First-principles data

Task: estimate the r²SCAN result for Ca2MgSbO6 in P21/c.
Answer: F_vib(50 K) 59 meV atom⁻¹, F_vib(100 K) 57 meV atom⁻¹, F_vib(200 K) 48 meV atom⁻¹, F_vib(298 K) 30 meV atom⁻¹, F_vib(600 K) -61 meV atom⁻¹ and F_vib(1000 K) -239 meV atom⁻¹

Q: What does r2SCAN+U give for CsCoCl3·2H2O in Pcca?
A: The F_vib(50 K) is 137 meV atom⁻¹, the F_vib(100 K) is 133 meV atom⁻¹, the F_vib(200 K) is 119 meV atom⁻¹, the F_vib(298 K) is 97 meV atom⁻¹, the F_vib(600 K) is -3 meV atom⁻¹ and the F_vib(1000 K) is -182 meV atom⁻¹.

Task: estimate the r²SCAN result for VSbO5 in C2/c.
Answer: F_vib(50 K) 77 meV atom⁻¹, F_vib(100 K) 76 meV atom⁻¹, F_vib(200 K) 67 meV atom⁻¹, F_vib(298 K) 51 meV atom⁻¹, F_vib(600 K) -30 meV atom⁻¹ and F_vib(1000 K) -192 meV atom⁻¹

Q: What does r²SCAN give for cubic Mg3N2?
A: The F_vib(50 K) is 73 meV atom⁻¹, the F_vib(100 K) is 73 meV atom⁻¹, the F_vib(200 K) is 68 meV atom⁻¹, the F_vib(298 K) is 56 meV atom⁻¹, the F_vib(600 K) is -14 meV atom⁻¹ and the F_vib(1000 K) is -162 meV atom⁻¹.

Task: estimate the r²SCAN result for Na4Ga3Si3O12Cl in P-43n.
Answer: F_vib(50 K) 76 meV atom⁻¹, F_vib(100 K) 75 meV atom⁻¹, F_vib(200 K) 65 meV atom⁻¹, F_vib(298 K) 48 meV atom⁻¹, F_vib(600 K) -38 meV atom⁻¹ and F_vib(1000 K) -206 meV atom⁻¹

Task: estimate the r2SCAN+rVV10 result for C7H6N4S in P-1.
Answer: F_vib(50 K) 193 meV atom⁻¹, F_vib(100 K) 191 meV atom⁻¹, F_vib(200 K) 185 meV atom⁻¹, F_vib(298 K) 174 meV atom⁻¹, F_vib(600 K) 121 meV atom⁻¹ and F_vib(1000 K) 13 meV atom⁻¹

Q: What does r²SCAN give for Zr4ON3 in Cmmm?
A: The F_vib(50 K) is 58 meV atom⁻¹, the F_vib(100 K) is 57 meV atom⁻¹, the F_vib(200 K) is 47 meV atom⁻¹, the F_vib(298 K) is 30 meV atom⁻¹, the F_vib(600 K) is -62 meV atom⁻¹ and the F_vib(1000 K) is -240 meV atom⁻¹.

Task: estimate the r²SCAN result for K3ScSi2O7 in P63/mmc.
Answer: F_vib(50 K) 73 meV atom⁻¹, F_vib(100 K) 71 meV atom⁻¹, F_vib(200 K) 61 meV atom⁻¹, F_vib(298 K) 44 meV atom⁻¹, F_vib(600 K) -45 meV atom⁻¹ and F_vib(1000 K) -216 meV atom⁻¹

Task: estimate the r2SCAN+rVV10 result for AgIn3P2Se2 in P-4m2.
Answer: F_vib(50 K) 29 meV atom⁻¹, F_vib(100 K) 23 meV atom⁻¹, F_vib(200 K) -1 meV atom⁻¹, F_vib(298 K) -35 meV atom⁻¹, F_vib(600 K) -183 meV atom⁻¹ and F_vib(1000 K) -439 meV atom⁻¹

Q: What does r²SCAN give for half-Heusler YPtSb?
A: The F_vib(50 K) is 23 meV atom⁻¹, the F_vib(100 K) is 18 meV atom⁻¹, the F_vib(200 K) is -6 meV atom⁻¹, the F_vib(298 K) is -41 meV atom⁻¹, the F_vib(600 K) is -193 meV atom⁻¹ and the F_vib(1000 K) is -455 meV atom⁻¹.

Q: What does r2SCAN+rVV10 give for Ba2GaSnAs in P21/m?
A: The F_vib(50 K) is 18 meV atom⁻¹, the F_vib(100 K) is 10 meV atom⁻¹, the F_vib(200 K) is -20 meV atom⁻¹, the F_vib(298 K) is -62 meV atom⁻¹, the F_vib(600 K) is -234 meV atom⁻¹ and the F_vib(1000 K) is -523 meV atom⁻¹.

Task: estimate the r²SCAN result for Sc3GaO6 in R-3.
Answer: F_vib(50 K) 70 meV atom⁻¹, F_vib(100 K) 70 meV atom⁻¹, F_vib(200 K) 64 meV atom⁻¹, F_vib(298 K) 51 meV atom⁻¹, F_vib(600 K) -24 meV atom⁻¹ and F_vib(1000 K) -179 meV atom⁻¹